{"compound": "La6Rh2IrN", "space_group": "R3", "method": "r2SCAN", "electrons per atom (filled shells, La 5d)": 1.9, "band centre from the Fermi level (filled shells, La 5d) [eV]": -2.13, "electrons per atom (filled shells, La 4f)": 0.2, "band centre from the Fermi level (filled shells, La 4f) [eV]": -2.14, "electrons per atom (filled shells, Rh 4d)": 8.3, "band centre from the Fermi level (filled shells, Rh 4d) [eV]": -2.62}
{"compound": "Ba-Zn-In compound Ba4Zn3In", "space_group": "I4/mmm, No. 139", "method": "r2SCAN", "electrons per atom (filled shells, In 5p)": 3.2, "band centre from the Fermi level (filled shells, In 5p) [eV]": -0.87}